With r²SCAN, we obtain for N vacancy close to the Si(001)/Si$_{3}$N$_{4}$ interface (site in the amorphous Si$_{3}$N$_{4}$ film, 3.2 Å off interface 1, CN = 3 (Si)) (remark: one site in one model; a metastable level in HSE06; the defect moves or rebonds away from this site; the same calculation in HSE06 missed its lab check) a 0/-1 CTL with respect to the VBM of Si of 0.27 eV. With r²SCAN, we obtain for a single Si vacancy in the near-interface region of SiO$_{2}$ on (110)-oriented Si (2.9 Å on the Si side of interface 1, site bonded to 4 Si atoms) (remark: one site in one model; the same calculation in HSE06 missed its lab check) a 0/-1 CTL with respect to the VBM of Si of 0.49 eV. With TASK, we obtain for O interstitial near the interfaces of HfO$_{2}$ on SiO$_{2}$ on Si(001) (1.1 Å into the amorphous SiO$_{2}$ film, measured from interface 1 (top (001) surface of Si in contact with SiO$_{2}$), bonds to Si: 2 at charge 0, 2 at charge -2) (remark: one site in one model; the defect moves or rebonds away from this site; not converged with the cell's size; its depth differs with its charge; the same calculation in HSE06 missed its lab check) a 0/-2 CTL with respect to the VBM of Si of 0.87 eV. Calculations on an N dangling bond (backed by two Si) near the interface of Si4O5N2 on Si(001) (4.5 Å into the amorphous Si4O5N2 from interface 2) with HSE (remark: one site in one model; one charge is only metastable; this method missed its lab check) yield a 0/-1 CTL with respect to the VBM of Si of -0.35 eV, a trap level depth E$_{c}$ − E$_{t}$ for the 0/-1 transition, relative to E$_{c}$ of silicon of 1.47 eV, a trap energy E$_{T}$ − E$_{V}$ for the 0/-1 transition, with respect to the a-Si$_{4}$O$_{5}$N$_{2}$ valence band of 2.01 eV and a trap level (0/-1) below E$_{C}$ of a-Si$_{4}$O$_{5}$N$_{2}$ of 3.99 eV.